| Compound | Space group | Case | lab value | Method | Result |
|---|---|---|---|---|---|
| Li4Al6O9 | P3m1 | no spin | - | r2SCAN | density 3.37 g/cm^3; energy of cohesion 5.54 eV/atom; Fermi-level density of states 0.029 per eV per atom |
| Li2CoSiO4 (lithium cobalt orthosilicate) | Pm | - | - | r²SCAN+U | volume per atom 10.3 A^3/atom |
| Mn5GaO8 | I-4m2 | - | - | r2SCAN | ΔHf -2.03 eV/atom |
| Co9Ga8Ge2 | R-3m | no spin | - | r2SCAN | ΔHf -0.12 eV/atom |
| TiMoAs4 | Cm | - | - | PBE | calculated bandgap 0.00 eV |
| VMnB | P-62m | - | - | r2SCAN | ΔHf -0.54 eV/atom |
| SrAgP | P-6m2 | - | - | HSE06 | ΔHf -0.79 eV/atom |
| TiCl3 (titanous chloride) | P-1 | - | TiCl3 (phase not stated): density 2.66 g/cm³ (298 K, printed as relative density), cohesive energy 3.93 eV per atom (heats of formation) | PBE | density 2.34 g/cm^3; energy above the convex hull of competing phases 23 meV per atom; energy of cohesion 4.04 eV/atom; Fermi-level density of states 0.19 per eV per atom |
| cubic tricesium antimonide | - | - | density 4.4 g/cm³ (cubic) | r2SCAN | density 4.41 g/cm^3; energy of cohesion 1.67 eV/atom |
| VRu2Rh | Cmcm | - | - | r2SCAN | ΔHf -0.25 eV/atom |
| TaNiPt | P21/m | - | - | r2SCAN | ΔHf -0.57 eV/atom |
| LiMn3FeF10 | C2 | - | - | PBE | largest local moment 4.02 μB; spontaneous magnetization 0.00 T; energy gain of the FM state over the most stable alternative spin configuration -135 meV per magnetic atom |
| NaGdO2 | I41/amd | - | - | PBE | calculated bandgap 3.46 eV |
| NaBeAlP2 | P3m1 | - | - | HSE06 | volume per atom 17.9 A^3/atom |
| Li2CrReO6 | R3 | - | - | r²SCAN+U | density 6.02 g/cm^3; energy above the convex hull of competing phases 77 meV per atom |
| KNp2O6 | P4/mmm | - | - | r2SCAN | ΔHf -2.96 eV/atom |
| U2N2Se | P-3m1 | - | - | r2SCAN | ΔHf -1.81 eV/atom |
| NiInCl3 | P4/mbm | - | - | r²SCAN+U+rVV10 | ΔHf -0.95 eV/atom |
| KLi4Br5 | I-4 | - | - | r2SCAN | volume per atom 28.4 A^3/atom |
| Cs3ZnCl5 | I4/mcm | - | - | PBE | ΔHf -1.81 eV/atom |
| Sr2FeO3I | I4mm | - | - | r²SCAN+U+rVV10 | calculated minimum vertical gap between the valence and conduction bands 3.26 eV |
| SrFe2Si2 | I4/mmm | - | - | PBE | density 4.94 g/cm^3; energy of cohesion 4.48 eV/atom; Fermi-level density of states 0.62 per eV per atom |
| La5Ni4P5 | R-3m | - | - | PBE | volume per atom 20.4 A^3/atom |
| HfAg2Cd | Fm-3m | - | - | r2SCAN | ΔHf -0.01 eV/atom |